DFT results

(100)-oriented IrSiTe surface (P2<sub>1</sub>/c, monoclinic), 17.3 Å thick film by WC (remark: doubtful: it includes the strain energy of another functional's geometry) -> surface formation energy 0.91 J m⁻²
GdO<sub>2</sub> (C2/m, monoclinic), S substituting for O (4-fold site), site fraction 1/16 by r²SCAN -> net spin magnetization integrated over the cell 56 μ_B, largest on-site spin moment 6.938 μ_B
Cs<sub>4</sub>H<sub>2</sub>FBr (Pmmm, orthorhombic) by GGA-PBEsol -> m<sub>e</sub>* 0.66 m_e
rocksalt indium monoarsenide by GGA-PBEsol -> DOS near E<sub>F</sub> (about ±0.2 eV) 0.567 states/eV per atom, ⟨v<sub>F</sub>⟩ 8.502 10⁵ m/s
Ta<sub>15</sub>Ru (Pm-3m, cubic), neutral Ru-on-Ta antisite (site 4 of 4), simulation box of 32 atoms by HSE03 -> DOS near E<sub>F</sub> (about ±0.4 eV) 0.949 states/eV per atom
HgCrF<sub>6</sub> (R-3, rhombohedral), Zn substituting for Hg, site fraction 1/4 by r²SCAN -> lattice parameter along the a axis 5.075 Å, c-axis length 14.12 Å, average bond length at the dopant site (6 nearest neighbors) 2.058 Å, relative variation of the volume per atom -2.934 %
Al2Te2Se (I41md) by PET-MAD-S 1.6 (machine-learned potential) -> C<sub>11</sub> 58.34 GPa, C<sub>12</sub> 14.31 GPa, C<sub>13</sub> 6.85 GPa, C<sub>33</sub> 36.45 GPa, C<sub>44</sub> 13.57 GPa, maximum zone-centre phonon frequency ω<sub>max</sub> of the modelled cell 420.9 cm⁻¹
HfV<sub>3</sub>Ga<sub>2</sub>N<sub>2</sub> (P3m1, trigonal), C substituting for N (next to 3 Hf and 3 V), site fraction 1/8 by GGA-PBEsol (remark: doubtful) -> net spin magnetization integrated over the cell 0.836 μ_B
(001)-oriented MnPt<sub>3</sub>Cu surface (Cmcm, orthorhombic), 7.7 Å thick film by HSE12s (remark: not the ground state) -> E<sub>vac</sub> − E<sub>F</sub> 4.81 eV
Mg<sub>3</sub>Cd<sub>3</sub>STe<sub>5</sub> (P3m1, trigonal), neutral Te monovacancy (site 3 of 5), pure-element reservoirs, 48-atom supercell by SevenNet-l3i5 (machine-learned potential) -> energy of formation 3.23 eV
FeCo<sub>2</sub> (P4/mmm, tetragonal), neutral Co monovacancy (next to 8 Fe), simulation box of 24 atoms by PBEsol+DMFT -> highest long-lived on-site d-electron moment in the paramagnetic (PM) phase 2.451 μ_B, largest instantaneous d-shell moment m<sub>inst</sub> 2.715 μ_B
Ga<sub>3</sub>Al<sub>5</sub>N<sub>7</sub>As (Cm, monoclinic), neutral N monovacancy (site 6 of 7), simulation box of 32 atoms by mBEEF -> DOS near E<sub>F</sub> (about ±0.4 eV) 0.085 states/eV per atom
IrNi<sub>4</sub>, thin film exposing the (100) face, approximately 8 Å thick, {310} in cubic notation by HISS (remark: doubtful) -> E<sub>vac</sub> − E<sub>F</sub> 4.45 eV
(10-10)-oriented PtPd<sub>2</sub>Te<sub>6</sub> surface (R-3, rhombohedral), 8.1 Å thick film by DFT-LDA -> E<sub>vac</sub> − E<sub>F</sub> 5.09 eV
Cs<sub>4</sub>Zn<sub>3</sub>CdAs<sub>4</sub> (I-42m, tetragonal) by PET-OMAD-S (machine-learned potential) -> bulk elastic modulus 22 GPa
CsKO (C2/m), (001) surface, 6.8 Å film by DFT-LDA -> valence band maximum below the vacuum level 2.02 eV
NbRh<sub>2</sub>Al, thin film exposing the (110) face, ~8 Å thick, outermost Al replaced by Sn by GGA-PBEsol -> E<sub>vac</sub> − E<sub>F</sub> 4.46 eV
MnRh<sub>2</sub>Al<sub>3</sub> (P4/mmm, tetragonal) by HSE -> DOS near E<sub>F</sub> (about ±0.2 eV) 0.223 states/eV per atom, spin polarization around the Fermi energy 15.62 %, largest on-site spin moment 3.375 μ_B
(110)-oriented rutile magnesium difluoride surface, 16.4 Å thick film by DFT-LDA -> valence band maximum below the vacuum level 9.21 eV
TiRh<sub>2</sub>Si (I4/mmm, tetragonal), neutral Si-on-Rh antisite, simulation box of 32 atoms by r²SCAN -> avg. 1NN radial relaxation around the defect (+ outward, − inward) -0.019 Å, maximum host-atom displacement 0.147 Å
(010)-oriented Ca<sub>3</sub>Pd<sub>4</sub>Sn<sub>2</sub> surface (C2/m, monoclinic), 6.8 Å thick film by r²SCAN -> mean NN distance 2.748 Å, film thickness t from the outermost nuclear positions 4.528 Å, shortest interatomic contact 2.617 Å
Pb3ZrTi2O9 (Pm) by GGA-PBEsol -> formation energy -2.46 eV per atom
B4PAsBiSb (Pm) by r²SCAN -> formation energy 0.29 eV per atom
MgZnHfO<sub>4</sub> (Imma, orthorhombic), neutral Zn-on-Mg antisite, pure-element reservoirs, 28-atom supercell by r²SCAN -> energy of formation 2.92 eV